DFT results

| crystal | space group | case | theory | remark | P_min (q = 0), lowest principal value of the elastic dipole tensor Pij (P > 0 for expansion) [eV] | median of the three elastic dipole tensor eigenvalues for the defect with charge 0 (positive when the crystal tends to expand) [eV] | P1 in the 0 charge state (elastic dipole principal values ordered P1 ≥ P2 ≥ P3, positive for dilatation of the crystal) [eV] |
|---|---|---|---|---|---|---|---|
| 4H-SiC | P6_3mc | O_{i}, in the lowest-energy configuration along its migration path | r²SCAN | a rival form or path lies close; not checked against measurements | 2.8 | 7.8 | 31.7 |
| diamond cubic Si | - | (N_{Si} + v_{Si}) complex, in the lowest-energy configuration along its migration path | r²SCAN | this method missed its lab check | -35.7 | -20.6 | -2.8 |